{"compound": "K3CuS2", "space_group": "R-3c", "method": "HSE06 hybrid DFT", "E_f [eV/atom]": -1.0}
{"compound": "orthorhombic CuCrTeO6(100)", "space_group": "Pnn2", "method": "r2SCAN+U", "surface energy per unit area [J/m2]": 0.8}
{"compound": "cubic WRu3(111)", "space_group": "Pm-3m", "method": "r2SCAN meta-GGA", "electron work function [eV]": 4.8}
{"compound": "La7ScNb24O72", "space_group": "P1", "method": "r2SCAN meta-GGA", "volume [A^3/atom]": 14}